First-principles data

Q: What does r2SCAN give for tetragonal copper mercury gallium sulfide CuHg$_2$GaS$_4$ (space group I$\bar{4}$) (remark: without LO-TO splitting)?
A: The highest zone-center phonon frequency is 338 cm⁻¹.

Task: estimate the RPA@r²SCAN result for tetragonal intermetallic Ta$_4$Mn (space group I4/m).
Answer: formation energy -0.06 eV per atom